Simulation summary

According to PBEsol, a neutral hydrogen interstitial in Cu₅AlP (copper aluminum phosphide) (P4/mmm, No. 123) (28-atom supercell, referenced to the pure elements) has an E_f of 0.32 eV.
According to PBEsol, a neutral Ti interstitial in Ti5Mo3N4 (Pmm2) (24-atom cell, from the pure elements) has an E_f of 4.19 eV.
At the r2SCAN+D3(BJ)-ATM level, a neutral tellurium monovacancy (site 1 of 4) in Cd₆SSeTe₄ (P3m1, No. 156) (36-atom supercell, referenced to the pure elements) (remark: doubtful: it includes the strain energy of another functional's geometry) shows an E_f of 2.89 eV.
According to PBEsol, neutral tellurium on the yttrium site (next to 3 In, 2 Te and 10 Y) in Y₁₀In₃Te₃ (yttrium indium telluride) (P6̄2m, No. 189) (32-atom supercell, referenced to the pure elements) has an E_f of 0.75 eV.
At the PBEsol level, a neutral rubidium monovacancy in RbPt₂Se₃ (rubidium platinum selenide) (R3̄m, No. 166) (24-atom supercell, referenced to the pure elements) shows an E_f of 2.83 eV.
According to r2SCAN+rVV10, a neutral molybdenum monovacancy (site 2 of 3) in V-Mo compound V₄Mo₅ (C2/m, No. 12) (supercell size: 36 atoms, chemical potential limit: V-rich) has an E_f of 3.81 eV.
According to HSE06+D3(BJ), a neutral zirconium monovacancy in Hf₂Zr₂NbS₁₀ (hafnium zirconium niobium sulfide) (P3̄m1, No. 164) (45-atom supercell, referenced to the pure elements) (remark: doubtful: it includes the strain energy of another functional's geometry) has an E_f of 7.37 eV.
According to rVV10, neutral sulfur on the hafnium site (site 1 of 2) in Hf₂TaS₃Se₃ (P3m1, No. 156) (36-atom supercell, referenced to the pure elements) has an E_f of 5.18 eV.
According to MACE-MPA-0 (machine-learned potential), a neutral indium monovacancy (next to 5 Ag and 6 In) in Ni-Ag-In compound NiAg₃In₆ (P3m1, No. 156) (30-atom supercell, referenced to the pure elements) has an E_f of 0.60 eV.
At the r2SCAN+D3(BJ)+SOC level, neutral titanium on the gold site in Ti-Au-Sn compound TiAu₂Sn (P4/mmm, No. 123) (32-atom supercell, referenced to the pure elements) shows an E_f of -0.55 eV.
At the r2SCAN level, a neutral Cu vacancy in Ca4CuGa (I422) (24-atom cell, from the pure elements) shows an E_f of 0.21 eV.
According to SevenNet-l3i5 (machine-learned potential), a neutral tantalum monovacancy in InTaO₄ (indium tantalum oxide) (Cmmm, No. 65) (24-atom supercell, referenced to the pure elements) has an E_f of 16.51 eV.
At the rSCAN level, a neutral Al vacancy (site 1 of 4) in Al4PAs3 (R3m) (32-atom cell, from the pure elements) (remark: doubtful: it includes the strain energy of another functional's geometry) shows an E_f of 5.09 eV.
According to HSE06, neutral calcium on the rubidium site in Rb-Ca-Mg-Bi compound Rb₂CaMgBi₂ (P4̄m2, No. 115) (24-atom supercell, referenced to the pure elements) (remark: doubtful: it includes the strain energy of another functional's geometry) has an E_f of 0.76 eV.
According to SevenNet-0 (machine-learned potential), a neutral gallium monovacancy in Y₂GaSnGe (yttrium gallium tin germanide) (P2₁/m, No. 11) (30-atom supercell, referenced to the pure elements) has an E_f of 0.75 eV.
According to SOGGA, a neutral Ni vacancy in Co4Ni3 (P63/m) (28-atom cell, Ni-rich) (remark: doubtful: it includes the strain energy of another functional's geometry) has an E_f of 2.14 eV.
According to TM, a neutral Si vacancy in CaIrCoSi2 (I-4m2) (25-atom cell, from the pure elements) (remark: doubtful: it includes the strain energy of another functional's geometry) has an E_f of 4.08 eV.
According to TM, neutral iron on the cobalt site (next to 12 Co) in Fe-Co compound FeCo₇ (Fm3̄m, No. 225) (supercell size: 32 atoms, chemical potential limit: Fe-rich) (remark: doubtful: it includes the strain energy of another functional's geometry) has an E_f of 0.00 eV.
According to r2SCAN, neutral selenium on the platinum site (site 3 of 5) in Pt₅Se₉Te (P3m1, No. 156) (60-atom supercell, referenced to the pure elements) (remark: doubtful: it includes the strain energy of another functional's geometry) has an E_f of 2.13 eV.
According to PBEsol, a neutral hydrogen interstitial in Hf-Ir-Pt compound Hf₂Ir₅Pt (Pbam, No. 55) (32-atom supercell, referenced to the pure elements) has an E_f of -0.04 eV.
At the BEEF-vdW level, a neutral Ge vacancy (site 6 of 8) in Sn5Ge8Si (Cm) (42-atom cell, from the pure elements) (remark: doubtful: it includes the strain energy of another functional's geometry) shows an E_f of 0.38 eV.
According to PET-OMat-S (machine-learned potential), a neutral Ir vacancy (site 1 of 3) in Ca2Ir5B4 (Fmmm) (44-atom cell, from the pure elements) has an E_f of 2.92 eV.
At the r2SCAN level, a neutral yttrium monovacancy (next to 1 Bi, 2 P and 3 Te) in Y₆BiP₂Te₃ (P1̄, No. 2) (36-atom supercell, referenced to the pure elements) shows an E_f of 2.58 eV.
According to HSE06, a neutral oxygen interstitial in Ca₂Ir₄NiP₃ (calcium iridium nickel phosphide) (P4̄m2, No. 115) (30-atom supercell, referenced to the pure elements) (remark: doubtful: it includes the strain energy of another functional's geometry) has an E_f of -0.43 eV.
At the WC level, a neutral fluorine monovacancy in LiF₂H (P6₃/mmc, No. 194) (32-atom supercell, referenced to the pure elements) (remark: doubtful: it includes the strain energy of another functional's geometry) shows an E_f of 6.45 eV.
According to HSE06, a neutral Ge interstitial in Sr3Cu2Ge3 (Cmcm) (32-atom cell, from the pure elements) (remark: doubtful: it includes the strain energy of another functional's geometry) has an E_f of 0.29 eV.
At the r2SCAN level, a neutral Ge vacancy (site 1 of 5) in Ge5Si5C2 (P1) (48-atom cell, from the pure elements) shows an E_f of 0.29 eV.
According to HSE06, neutral gallium on the arsenic site (site 4 of 7) in In₇GaPAs₇ (P1, No. 1) (32-atom supercell, referenced to the pure elements) (remark: doubtful: it includes the strain energy of another functional's geometry) has an E_f of 2.32 eV.
At the r2SCAN+D3(BJ)-ATM level, a neutral niobium monovacancy (14-fold site) in Nb-Ru-Zn compound Nb₄Ru₅Zn (P4/mmm, No. 123) (40-atom supercell, referenced to the pure elements) (remark: doubtful) shows an E_f of 2.26 eV.
At the LDA level, a neutral Ge-on-Si antisite (3-fold site) in Si8C7Ge (F-43m) (64-atom cell, from the pure elements) (remark: doubtful: it includes the strain energy of another functional's geometry) shows an E_f of 1.12 eV.
According to PET-MAD-S 1.6 (machine-learned potential), a neutral tin monovacancy in Ag₄Sn₃Se₈ (silver tin selenide) (R3̄m, No. 166) (30-atom supercell, referenced to the pure elements) has an E_f of 2.19 eV.
At the r2SCAN level, a neutral platinum monovacancy in Pt₂Pd₄B (platinum palladium boride) (Fddd, No. 70) (28-atom supercell, referenced to the pure elements) shows an E_f of 1.29 eV.